First-principles data

When polar orthorhombic (Pca21) HfO2 with Ca on 3.12% of the cation sites and compensating vacancies on 1.56% of the O sites ((001) film at +3% biaxial strain, one quasi-random Hf31CaO63 cell, uniform polarization reversal with oxygen crossing the cation planes, through Pbcm) is calculated with r²SCAN+rVV10 (remark: this method missed its lab check; real films switch at far lower fields), the intrinsic coercive field from the maximum slope of the switching path, forward is 17.1 MV/cm and the intrinsic Ec from the steepest slope of the path (backward) is 17.0 MV/cm.

We ran DFT-LDA on polar orthorhombic (Pca21) HfO2 with Al on 6.25% of the cation sites, Sc on 6.25% of the cation sites and compensating vacancies on 3.12% of the O sites (stress-free, one quasi-random Hf28Al2Sc2O62 cell, uniform polarization reversal with the polar and spacer layers swapping roles) (remark: the same calculation in r2SCAN+rVV10 missed its lab check; real films switch at far lower fields) and found that its intrinsic coercive field from the maximum slope of the switching path, forward is 9.6 MV/cm and its intrinsic Ec from the steepest slope of the path (backward) is 7.0 MV/cm.

When Li/Zr co-substituted wurtzite GaN with cation-site fractions of 2.08% Li and 4.17% Zr (stress-free, one quasi-random Ga45Zr2LiN48 cell, uniform polarization reversal through the layered hexagonal structure) is calculated with DFT (r2SCAN) (remark: the same calculation in r2SCAN+rVV10 missed its lab check; real films switch at far lower fields), the intrinsic coercive field from the maximum slope of the switching path, forward is 33.9 MV/cm and the intrinsic Ec from the steepest slope of the path (backward) is 33.7 MV/cm.

We ran DFT (PBEsol) on ZrO2 (polar orthorhombic Pca2₁) doped with Er on 6.25% of the cation sublattice and charge-balanced by vacancies on 1.56% of O sites (stress-free, one quasi-random Zr30Er2O63 cell, uniform polarization reversal with oxygen crossing the cation planes, through Pbcm) (remark: the same calculation in r2SCAN+rVV10 missed its lab check; real films switch at far lower fields) and found that its intrinsic coercive field from the maximum slope of the switching path, forward is 15.8 MV/cm and its intrinsic Ec from the steepest slope of the path (backward) is 14.7 MV/cm.